Computed values

In experiments on unstrained MoGe2 (phase not stated), the band gap is 0 eV (metallic, no gap).
Task: estimate the r2SCAN+rVV10 result for orthorhombic molybdenum digermanide (+3% uniaxial strain along [001], other dimensions held).
Answer: calculated electronic band gap 0.0 eV

Task: estimate the PBE+D3 result for Ga4Te2SeS [P3m1].
Answer: calculated electronic band gap 0.2 eV